[DFT-PBE] GeO2, (001) thin film, thickness ≈ 9 Å, Te substituted for the outermost O: ⟨d_NN⟩ = 2.132 Å, vertical distance between the top and bottom atoms = 16.34 Å, first-neighbor distance from a substitutional site to the film's host atoms = 3.987 Å
[DFT-r2SCAN] TaW(100) surface [Cmmm, #65], t_film = 9.6 Å: ⟨d_NN⟩ = 2.703 Å, film thickness (nucleus to nucleus) = 7.933 Å, shortest interatomic contact = 2.640 Å
[r²SCAN+D3(BJ)] In3Ga3S2Se4 [Cm, #8], atomically thin sheet, N = 2 layers: ⟨d_NN⟩ = 2.472 Å, vertical distance between the top and bottom atoms = 13.73 Å, average spacing between adjacent layers = 8.261 Å
[DFT-PBE] WGeSi [Cmcm], (010) surface, 4.0 Å film: ⟨d_NN⟩ = 2.516 Å, film thickness (nucleus to nucleus) = 3.401 Å, shortest interatomic contact = 2.439 Å